Task: estimate the r²SCAN+rVV10 result for cubic ZnTe(110) on α-BaCu2Se2(001).
Answer: interface separation energy 0.541 J/m^2, shortest interatomic distance across the interface 2.50 Å and interfacial dipole -0.682 eV

Task: estimate the r²SCAN+rVV10 result for cubic LiBr(100) on hexagonal Si3N4(10-10).
Answer: interface separation energy 1.21 J/m^2, shortest interatomic distance across the interface 1.87 Å and interfacial dipole -1.56 eV

Task: estimate the r²SCAN+rVV10 result for face-centered cubic Al(111) on tetragonal Nb5Ge3(101).
Answer: interface separation energy 3.02 J/m^2, shortest interatomic distance across the interface 2.58 Å and work function difference (Al minus Nb5Ge3) 0.480 eV

Q: What does r²SCAN+rVV10 give for hexagonal YCuO2(11-22) on cubic PbS(100)?
A: The interface separation energy is 1.33 J/m^2, the shortest interatomic distance across the interface is 2.19 Å and the interfacial dipole is 0.243 eV.

Q: What does r²SCAN+rVV10 give for P63mc AlN(11-20) on Pnma Ca2SiO4(010)?
A: The interface separation energy is 1.62 J/m^2, the shortest interatomic distance across the interface is 1.76 Å and the interfacial dipole is 1.01 eV.

Task: estimate the r²SCAN+rVV10 result for trigonal MgBe2N2(10-11) on cubic GaAs(100).
Answer: interface separation energy 0.639 J/m^2, shortest interatomic distance across the interface 2.12 Å and interfacial dipole -1.50 eV

Task: estimate the r²SCAN+rVV10 result for tetragonal CsAgO(101) on hexagonal WSe2(0001).
Answer: interface separation energy 0.177 J/m^2, shortest interatomic distance across the interface 3.48 Å and interfacial dipole -1.23 eV

Q: What does r²SCAN+rVV10 give for tetragonal BiOBr(001) on rhombohedral NaInS2(10-14)?
A: The interface separation energy is 0.357 J/m^2, the shortest interatomic distance across the interface is 2.97 Å and the interfacial dipole is -0.320 eV.